Computed values

Crystal & Space group & System & Functional & Remark & A$_{iso}$(⁶⁹Ga) [MHz] & ⁶⁹Ga anisotropic hyperfine parameter b (A∥ = a + 2b) [MHz] \\
\hline
beta-Ga$_2$O$_3$ & - & point defect Co$_{\mathrm{Ga}}$, charge -1, spin 3/2, on the Ga site with 6 O at a mean 2.00 Å, about Cs symmetry, nucleus: Ga with 4 O at 1.84 Å, 3.44 Å from the atom with the most spin, mean of 2 alike & PBEsol on HSE06 geometries & the isotropic part lacks core polarization & 3.29 & 0.37 \\
InGaZnO$_4$ & P2/m & point defect V$_{\mathrm{Ga}}$, Ga and Zn ordered in rows, charge -2, spin 1/2, about Cs symmetry, nucleus: Ga with 5 O at 1.82 to 2.18 Å, 3.92 Å from the atom with the most spin, mean of 2 alike & PBEsol on HSE06 geometries & this charge is never the stable one; a lower, rearranged state exists; the state is in doubt; the isotropic part lacks core polarization & -4.51 & 0.40 \\
GaN & - & point defect As$_{\mathrm{N}}$, charge +1, spin 1/2, about C1 symmetry, nucleus: Ga with 3 N at 1.91 to 1.93 Å and 1 As at 2.31 Å, 2.31 Å from the atom with the most spin & r²SCAN on HSE06 geometries & the isotropic part lacks core polarization; in a test radical the isotropic part was over 25% off the all-electron value & -58.0 & 11.7 \\
GaAs & - & point defect Ga$_{\mathrm{As}}$, charge +1, spin 3/2, about Td symmetry, nucleus: Ga with 4 As at 2.45 to 2.47 Å, 6.21 Å from the atom with the most spin, mean of 12 alike & r²SCAN on HSE06 geometries & the ground state is unsure; the isotropic part lacks core polarization; in a test radical the isotropic part was over 25% off the all-electron value & 9.53 & 2.26 \\
GaP & - & point defect V$_{\mathrm{Ga}}$, charge 0, spin 3/2, about Td symmetry, nucleus: Ga with 4 P at 2.36 Å, 7.16 Å from the atom with the most spin, mean of 4 alike & r²SCAN on HSE06 geometries & the isotropic part lacks core polarization; in a test radical the isotropic part was over 25% off the all-electron value & -1.09 & 0.03 \\